DFT results

Compound, System, Theory, Remark, Molecular adsorption energy (negative if bound) [eV]
methylated amorphous SiO2 with 2.8 Si-CH3/nm² and 1.4 OH/nm² (model of SiOCH), "H2 adsorbed on a full inhibitor layer of octylphosphonic acid (bound by OctPO3H2 + OH* → PC8H18O3* + H2O; 0.7 per nm²), 1.45 nm² cell", HSE06-D3(BJ)//r2SCAN+rVV10, r2SCAN+rVV10 missed its lab check on layers' densities and losses; one patch of a glass that a learned potential made; the slab may have a lower form, -0.16
bare ruthenium(0001), "H2O adsorbed on a full inhibitor layer of hexafluoroacetylacetone (enol) (bound by Hhfac → C5HO2F6* + ½ H2; 2.5 per nm²), 1.57 nm² cell", rev-vdW-DF2//r2SCAN+rVV10, r2SCAN+rVV10 missed its lab check on layers' densities and losses; includes a rearrangement of the surface, -0.70
a-Si3N4 with 4.3 NH2/nm² and 4.3 NH/nm², "tricarbonyl(trimethylenemethane)ruthenium adsorbed on a full inhibitor layer of butanal (bound by butanal → C4H8O*; 0.9 per nm²), 1.16 nm² cell", optB88-vdW//r2SCAN+rVV10, not checked against measurements; one patch of a glass that a learned potential made; the slab has a lower form, -0.91
amorphous Al2O3 with 7.2 OH per 100 Å² of surface, "trichloro(propyl)silane adsorbed, 1.11 nm² cell", HSE06-D3(BJ)//r2SCAN+rVV10, not checked against measurements; includes a surface proton's move; one patch of a glass that a learned potential made; the slab has a lower form, -1.08
pristine TiN(100), "bis(ethylcyclopentadienyl)ruthenium adsorbed on a full inhibitor layer of butyltrihydroxysilane (bound by Si(nBu)(OH)3 → SiC4H11O3* + ½ H2; 5.6 per nm²), 1.78 nm² cell", rev-vdW-DF2//r2SCAN+rVV10, not checked against measurements; its electronic state is in doubt, -0.43
bare tungsten(110), "(diisopropylamino)silane adsorbed on a full inhibitor layer of aniline (bound by aniline → C6H6N* + ½ H2; 2.0 per nm²), less one molecule per cell,, 1.48 nm² cell", optB88-vdW//r2SCAN+rVV10, not checked against measurements, -3.12
amorphous HfO2 with 6.7 OH per 100 Å² of surface, "methoxo(methyl)bis(methylcyclopentadienyl)hafnium adsorbed on a full inhibitor layer of bis(dimethylamino)dimethylsilane (bound by SiMe2(NMe2)2 + H* → SiC4H12N* + C2H7N; 1.7 per nm²), 1.19 nm² cell", optB88-vdW//r2SCAN+rVV10, not checked against measurements; one patch of a glass that a learned potential made, -0.98
bare copper(111), "hexafluoroacetylacetone (enol) adsorbed, 0.88 nm² cell", optB88-vdW//r2SCAN+rVV10, not checked against measurements, -0.27